Simulation summary

| Formula | Space group | Case | Theory | Remark | Result |
|---|---|---|---|---|---|
| HfZrO4 | Pc | nearest-neighbor Sc_Hf–F_O pair, polar orthorhombic, layer-by-layer Hf/Zr ordering on (001), defect charge -2, O site (nearest neighbors: 2 Zr at 2.04–2.16 Å, 1 Hf at 2.13 Å) | r²SCAN | such values missed their lab check, which had only other elements | Zr 3d E_B(defective) − E_B(pristine) in the initial-state picture for an atom 2.8 Å from the defect centre -0.16 eV; Zr 3d E_B(defective) − E_B(pristine) in the initial-state picture for an atom 3.0 Å from the defect centre -0.93 eV; Zr 3d E_B(defective) − E_B(pristine) in the initial-state picture for an atom 5.2 Å from the defect centre -1.14 eV; Hf 4f E_B(defective) − E_B(pristine) in the initial-state picture for an atom 5.3 Å from the defect centre -0.53 eV; Hf 4f E_B(defective) − E_B(pristine) in the initial-state picture for an atom 6.1 Å from the defect centre -0.67 eV |
| (0001) surface of α-quartz SiO2 at 9.7 F nm⁻², after substitution of 2.1 O nm⁻² by 2 F apiece | - | reaction O(surface) + 2 HF(g) → 2 F(surface) + H2O(g), surface area of 1.44 nm² per cell | r2SCAN+rVV10 | not checked against measurements | mean reaction energy between zero coverage and this coverage -0.82 eV; average ΔE of reaction over the coverage range from 1.4 per nm² to the present coverage -0.85 eV |
| amorphous oxide with a metal composition of In:Ga:Zn = 3:2:1 | - | In atom (bonded to 5 O at 2.10 to 2.25 Å), melt-quench model no. 7, without defects | r²SCAN | such values missed their lab check, which had only other elements; a learned potential made the glass | ¹¹⁵In C_Q 246 MHz; η (EFG) 0.51 |
| CH2C(CH)CH2 adsorbed on Al/Ru-terminated RuAl(110) | - | - | r2SCAN+rVV10//rev-vdW-DF2 | the same calculation in rev-vdW-DF2 missed its lab check; the slab's lower magnetic state isn't used | energy of formation from CH4(g) and H2(g) 3.64 eV |
| InGaZnO4 (amorphous) | - | reaction Ga-O + NH3 → Ga-NH2 + H-O of one molecule with one Ga-O bond, at a representative 1.84 Å Ga–O bond, with the attacked Ga coordinated by 4 O, and the leaving O by 2 Ga and 1 Zn at 115° and 122° to that bond | PBE0-D3(BJ) on r2SCAN+rVV10 geometries | barely checked against measurements; a learned potential made the glass; other bonds change too; probably about 0.2 eV too low, to judge by coupled cluster on molecules; the search is unsure in glasses with a metal; the attacked bond doesn't fully break; includes a lasting rearrangement of the glass | TS energy (relative to the isolated molecule and bare glass) 1.86 eV |
| ZrC | Fm-3m | dissolved Zn, rich limits set by the pure elements or spontaneous vacancies, ignoring other compounds | r²SCAN | not checked against measurements | activation energy for interstitial diffusion at equilibrium under Zr-rich conditions, referenced to the most stable site 4.90 eV; activation energy for interstitial diffusion at equilibrium under C-rich conditions, referenced to the most stable site 3.76 eV |
| isolated W adatom on 2 ML of pseudomorphic Ir on Ru(0001) | - | - | r2SCAN+rVV10 | not checked against measurements; the program warned about an electronic state; the added element's arrangement is assumed | E_a for hopping along the fast-diffusion direction 0.692 eV |
| CoH(PF3)4 adsorbed on Si-terminated CoSi2(111) precovered with 6.1 Co per nm² | - | in-plane cell area 1.49 nm² | optB88-vdW//rev-vdW-DF2 | the same calculation in rev-vdW-DF2 missed its lab check on clean surfaces; an adsorbed state may be short-lived | ΔE_ads (negative for stable adsorption) -1.23 eV |
| RhSi | Pnma | rhenium impurity atoms dissolved, element-rich limits at μ_i = μ_i(pure element) or where a vacancy formation energy reaches zero, other compounds neglected | RPBE on r2SCAN geometries | the same calculation in r2SCAN missed its lab check | activation energy for Rh-vacancy-mediated diffusion at equilibrium under Rh-rich conditions, referenced to the most stable site 5.27 eV; equilibrium activation energy for diffusion by the Rh vacancy mechanism, relative to its most stable site (Si-rich limit) 3.69 eV |
| bare C54-TiSi2(001) | - | Cl atom (bonded to Si, and to Ti of the surface; one of 2 alike) of intact adsorbed SiCl2, coverage 0.64 per nm² | r2SCAN ΔSCF on r2SCAN+rVV10 geometries | its lab check passed, but had no case like this; the thin slab distorts; the surface is metastable, as it has a lower form; at best metastable, as a reacted form is lower | Cl 2p3/2 core-level binding energy relative to E_F (calibrated against one experimental peak) 199.56 eV |
| HfO2/GaAs(110) interface with a nearby arsenic vacancy | - | 5.0 Å into the GaAs from interface 1, the upper (110) face of GaAs against HfO2, at a site bonded to 4 Ga, Fermi level at the VBM of GaAs, against grey As | HSE | one site in one model; the defect moves or rebonds away from this site; not checked against measurements | E_f (q = -2) 5.55 eV; E_f (q = -3) 6.24 eV |
| clean Ta(110) | - | P atom (bonded to 4 Ta of the surface) of reacted PH3 (split into P (on Ta) and 3 × H (on Ta)), coverage = 0.81/nm2 | r2SCAN ΔSCF on r2SCAN+rVV10 geometries | not checked against measurements; other products may be lower | shift in P 2p3/2 core ionisation energy (binding energy plus adsorbate-free surface work function) relative to phosphorus attached to 3 H in PH3 gas -4.60 eV; P 2p3/2 binding-energy shift excluding final-state relaxation, with the pre-adsorption surface work function added (reference: P bonded to 3 H in gas-phase PH3) -0.11 eV; final-state (FS) term of the P 2p3/2 CLS (ref. P bound to 3 H in PH3 gas, adsorbate-free surface WF added) -4.49 eV |